DFT results

At the r2SCAN level, Mn3 Si1 W2 (space group P6$_3$/mmc) shows an ε$_{misfit}$ for the best simple lattice match to Co(0001) without symmetry breaking of 3.8 %.